{"formula": "Sm5In2Te2", "sg": "Cmce", "xc": "r²SCAN+rVV10", "remark": "4f moments left out", "largest atomic moment [μB]": 0.34, "magnetisation [T]": 0.13, "size of the spin polarisation at Fermi level [%]": 68, "lead of parallel spins over the best other order [meV per magnetic atom]": 10}
{"formula": "CuCdF4", "sg": "I4/mcm", "xc": "r²SCAN", "largest atomic moment [μB]": 0.76, "magnetisation [T]": 0.00, "lead of parallel spins over the best other order [meV per magnetic atom]": -2}
{"formula": "La8V7MoO32", "sg": "P1", "xc": "HSE06", "remark": "the magnetic order is undecided", "largest atomic moment [μB]": 0.41, "magnetisation [T]": 0.02}
{"formula": "CrTi15N8", "sg": "Imm2", "xc": "r²SCAN", "largest atomic moment [μB]": 1.90, "magnetisation [T]": 0.00, "size of the spin polarisation at Fermi level [%]": 0.00, "lead of parallel spins over the best other order [meV per magnetic atom]": -7}